tetragonal AuNi2Pd4Co in P4mm, tetragonal was studied in GGA-PBEsol, where its atomic volume equals 13.4 Å^3/atom.
Within PET-OMAD-S (machine-learned potential), triclinic HgZn5Se6 in P1, triclinic is found to have an atomic volume of 21.0 Å^3/atom.
rhombohedral Al2In3P3As2 in R3m, rhombohedral was studied in GGA-PBEsol, where its atomic volume equals 24.3 Å^3/atom.
Within PET-OMat-S (machine-learned potential), hexagonal GaZn2Pt in P6_3/mmc, hexagonal is found to have an atomic volume of 16.2 Å^3/atom.